Simulation summary

Crystal	Space group	System	Method	Remark	Result
Cu₄YSrBaO₈	#38	-	r2SCAN	-	heat of formation -1.90 eV/atom
N-wollastonite (YSiO₂N)	#15	-	HSE06	-	theoretical Eg^dir 5.71 eV
Os₃Ru	#59	-	r2SCAN	-	volume 13.9 A^3/atom
BiNaKS₂	#7	V_Bi⁰ center	r2SCAN+rVV10	-	vacancy-induced change in total magnetic moment 1 μ_B
Al₅CoZr	#123	-	r2SCAN	-	bulk modulus B 121 GPa
Zn₃B₂O₆ (011̄5)	#167	-	r2SCAN	-	specific surface energy 0.70 J/m²
DyHCl	P4/nmm	-	r2SCAN	4f levels left out	theoretical Eg 0.00 eV
Au₆Ti₄N₃ (0001)	#166	-	r2SCAN	-	specific surface energy 0.96 J/m²